First-principles data

We ran HSE on SrMgB2O5 [Pbca] and found that its calculated least direct gap is 7.24 eV.
We ran the study of doping limits (r2SCAN, against HSE06's band edges) on AgAuAl2O4 [R-3m, No. 166] and found that its p-type doping limit above the valence-band top is -1.96 eV and its n-type doping limit below the conduction-band bottom is 1.05 eV.
When PbMg23N16 [P1, No. 1] is calculated with r2SCANh, the volume is 12.5 Å³ per atom.
We ran r2SCAN+U+rVV10 on the (101) surface of BiCu2O4 [I41/a] (remark: may be polar) and found that its surface energy is 1.19 J/m².